{"formula": "orthorhombic CoFe2", "sg": "Fmmm, No. 69", "case": "(010) facet, 7.9 Å thick layer", "xc": "EAM (force field)", "specific surface energy [J m-2]": 1.66}
{"formula": "rock-salt InSe", "sg": "Fm-3m, No. 225", "xc": "DFT (r2SCAN)", "atomic volume [Å^3/atom]": 25.1}
{"formula": "tetragonal Al4Sr", "sg": "I4/mmm, No. 139", "case": "La-for-Sr substitution (LaSr), 1/5 substitution", "xc": "DFT-PBEsol", "mean density of states in a window of roughly ±0.4 eV centred on EF [states/eV per atom]": 0.335}
{"formula": "Y2O3", "case": "(100) slab, ~11 Å thick", "xc": "DFT-PBEsol", "ionization potential (IP) [eV]": 5.20}
{"formula": "cubic PdCoFe14", "sg": "Pm-3m, No. 221", "xc": "LAK", "mean density of states in a window of roughly ±0.4 eV centred on EF [states/eV per atom]": 0.520, "spin polarization ratio near the Fermi energy [%]": -60.61, "max. atomic spin moment ms [μ_B]": 2.889}
{"formula": "monoclinic LiAsSe2", "sg": "Cc, No. 9", "case": "(010) facet, 13.5 Å thick layer", "xc": "PBE0@PBE", "electron affinity [eV]": 4.09}
{"formula": "theta-Al2O3", "case": "(110) facet, 5.7 Å thick layer", "xc": "DFT-PBE", "ionization potential (IP) [eV]": 7.15}
{"formula": "SrSbSe3", "sg": "R-3", "case": "sheet, 2 layers", "xc": "PBE+rVV10L", "electron affinity [eV]": 4.66}
{"formula": "Heusler LiPd2Ga", "sg": "Fm-3m", "xc": "DFT-PBEsol", "remark": "doubtful", "mean density of states in a window of roughly ±0.4 eV centred on EF [states/eV per atom]": 0.361}
{"formula": "Sc4AlInN6", "sg": "C2/m", "case": "(010) surface, 4.7 Å film", "xc": "PET-OMat-S (machine-learned potential)", "specific surface energy [J m-2]": 2.72}
{"formula": "CsCl-type CoSi", "sg": "Pm-3m, No. 221", "case": "Fe-for-Co substitution (FeCo), 1/16 substitution", "xc": "DFT-PBE", "substitution energy [eV]": -0.22}
{"formula": "hexagonal SnCu3", "sg": "P63/mmc, No. 194", "xc": "DFT-PBE", "mean density of states in a window of roughly ±0.2 eV centred on EF [states/eV per atom]": 0.256}
{"formula": "trigonal MoWS3Te", "sg": "P3m1, No. 156", "case": "neutral Mo on the W site (MoW), 24-atom supercell", "xc": "r2SCAN+D3(BJ)", "mean outward relaxation of the nearest neighbours around the defect [angstrom]": 0.004, "largest host-atom relaxation distance [angstrom]": 0.008}
{"formula": "monoclinic Ga5InAs6", "sg": "Cm, No. 8", "case": "(010) facet, 6.1 Å thick layer", "xc": "PET-MAD-S 1.6 (machine-learned potential)", "specific surface energy [J m-2]": 0.69}
{"formula": "trigonal YLaO3", "sg": "P-3m1, No. 164", "case": "(11-20) facet, 3.8 Å thick layer", "xc": "MACE-MPA-0 (machine-learned potential)", "specific surface energy [J m-2]": 0.95}
{"formula": "tetragonal AlCrMo", "sg": "I4mm, No. 107", "case": "(110) facet, 8.7 Å thick layer", "xc": "DFT-PBEsol", "remark": "doubtful", "workfunction [eV]": 4.88}